Computed values

Task: estimate the HSE06@PBE result for trigonal GeSi₂ [#156] (+2% [0001] uniaxial strain, lateral dimensions fixed).
Answer: computed min. direct gap 1.956 eV

Task: estimate the GLLB-SC result for rock-salt CsCl [#225] (+2% (001) biaxial strain, out-of-plane dimension fixed).
Answer: computed min. direct gap 9.410 eV
When unstrained CsCl (CsCl type, Pm-3m) is measured, the band gap is 8.3 eV (mostly low-temperature values).

Q: What does PBEsol+D3 give for trigonal ordered CuIn₀.₅Al₀.₅Se₂ [#164]?
A: The computed min. direct gap is 0.823 eV.

Q: What does HSEsol give for Lu2InGaO6 [R3]?
A: The computed min. direct gap is 4.401 eV.

Task: estimate the PBE0@PBE result for monoclinic Al₁₂Sb₃PAs₈ [#8].
Answer: computed min. direct gap 2.760 eV

Q: What does HSE06@PBE give for 10H-SiC [P3m1] (+1.2% biaxial strain in the (0001) plane)?
A: The computed min. direct gap is 4.157 eV.
In the lab, unstrained SiC (cubic, F-43m) shows a smallest direct gap of 6.0 eV (300 K).

Q: What does HSE06@PBE give for hexagonal CaFCl [#194]?
A: The computed min. direct gap is 7.170 eV.

Task: estimate the DFT-PBE result for cubic perovskite CaSnO3 [Pm-3m].
Answer: computed min. direct gap 2.312 eV